Simulation summary

crystal	space group	system	method	remark	result
lithium hexachloroniobate	No. 148	-	vdW-DF	-	hole mass (harmonic mean over directions) 2.980 m_e
Ba2PbO4	Pbam	on the lattice of Sr2PbO4	DFT (PBEsol)	-	hole mass (harmonic mean over directions) 1.299 m_e
Sc2BiLaO6	No. 155	-	PBEsol+U	-	hole mass (harmonic mean over directions) 3.836 m_e
AlB3N4	Imm2	-	DFT-LDA	doubtful	hole mass (harmonic mean over directions) 1.060 m_e
GaInZn3O6	No. 160	+3.6% uniaxial strain along [1-100], other dimensions held	DFT (PBEsol)	-	hole mass (harmonic mean over directions) 0.885 m_e; energy relative to the unstrained cell 10.58 meV/atom; uniaxial stress, positive in tension 7.821 GPa
Ti2BiCsO6	No. 123	-	SCAN	-	hole mass (harmonic mean over directions) 1.679 m_e
WSnO5	No. 107	-	DFT-LDA	doubtful	hole mass (harmonic mean over directions) 1.528 m_e
MoSeTe	No. 186	at 2 GPa	DFT-LDA	-	hole mass (harmonic mean over directions) 1.056 m_e
MnCdTe2	No. 156	-	PW91	not the ground state; doubtful: the gap is so narrow that the bands may be inverted	hole mass (harmonic mean over directions) 0.202 m_e
cubic calcium hafnate	-	at 3 GPa	DFT (PBE)	-	hole mass (harmonic mean over directions) 1.291 m_e
WMoS4	-	sheet, -2% uniaxial strain in its plane, at right angles to a shortest lattice vector	DFT (PBEsol)	-	hole mass (harmonic mean over directions) 0.501 m_e; energy relative to the unstrained cell 5.700 meV/atom; uniaxial stress, positive in tension -3.039 N/m
Ti2SrCaO6	No. 25	-1.5% biaxial strain in the (001) plane, other dimensions held	DFT (PBE)	doubtful	hole mass (harmonic mean over directions) 1.317 m_e
orthorhombic tridymite (SiO2)	C2221	+1% uniaxial strain along [100]	DFT (PBEsol)	doubtful	hole mass (harmonic mean over directions) 2.223 m_e
SnCdMgGeO6	No. 146	-	RPBE	-	hole mass (harmonic mean over directions) 2.043 m_e
zirconium silicate	No. 4	on the lattice of ZrTiO4	DFT (PBEsol)	doubtful	hole mass (harmonic mean over directions) 1.953 m_e
B4 magnesium oxide	-	+3.6% shear strain between [1-100] and [0001]	DFT (PBE)	-	hole mass (harmonic mean over directions) 1.027 m_e; energy relative to the unstrained cell 2.885 meV/atom; shear stress 2.110 GPa
Zr2GeSiO8	No. 143	+1.5% uniaxial strain along [11-20], other dimensions held	DFT (PBEsol)	-	hole mass (harmonic mean over directions) 2.215 m_e; energy relative to the unstrained cell 0.832 meV/atom; uniaxial stress, positive in tension 0.982 GPa
cesium hexabromostannate	No. 225	-	rVV10	doubtful	hole mass (harmonic mean over directions) 1.064 m_e
LiCu3Al4O8	C2	-	DFT (PBEsol)	doubtful	hole mass (harmonic mean over directions) 6.546 m_e
Sn2PbBaO6	No. 38	-1% biaxial strain in the (001) plane	r2SCAN meta-GGA	doubtful	hole mass (harmonic mean over directions) 1.407 m_e
CsPbI3	Pm-3m	on the lattice of CsPbBr3	PBE+D3	-	hole mass (harmonic mean over directions) 0.034 m_e
Bi2ScFeO6	Cm	-	DFT (PBE)	-	hole mass (harmonic mean over directions) 1.993 m_e; largest spin moment on one atom 3.930 μB
scandium oxysulfide	No. 194	+1.5% uniaxial strain along [1-100], other dimensions held	DFT (PBE)	-	hole mass (harmonic mean over directions) 0.847 m_e
scandium niobate	No. 115	-	DFT (PBEsol)	-	hole mass (harmonic mean over directions) 1.336 m_e
ordered Ge0.25Si0.75O2	No. 5	+2.4% biaxial strain in the (001) plane, other dimensions held	SCAN	-	hole mass (harmonic mean over directions) 2.408 m_e
TaSbO5	Cmcm	-	DFT (PBE)	doubtful	hole mass (harmonic mean over directions) 1.586 m_e
GeZrO4	No. 11	-1% uniaxial strain along [010]	DFT (PBE)	doubtful	hole mass (harmonic mean over directions) 2.538 m_e
Zr2Hf2S3Se5	No. 156	+1% biaxial strain in the (0001) plane	DFT-LDA	doubtful: the gap is so narrow that the bands may be inverted	hole mass (harmonic mean over directions) 0.290 m_e
La3GeN3O2	No. 42	-	r2SCAN meta-GGA	-	hole mass (harmonic mean over directions) 1.116 m_e
ordered Ge1.5Si1.5N4	No. 5	-	PBEsol+D3(BJ)	doubtful	hole mass (harmonic mean over directions) 1.374 m_e
Cd3Mg3SeTe5	No. 156	+3.6% biaxial strain in the (10-10) plane, other dimensions held	DFT (PBEsol)	-	hole mass (harmonic mean over directions) 0.262 m_e; energy relative to the unstrained cell 21.25 meV/atom; mean in-plane stress, positive in tension 2.789 GPa
ordered Ge0.5Si0.5O2	No. 113	-	DFT (PBEsol)	-	hole mass (harmonic mean over directions) 1.275 m_e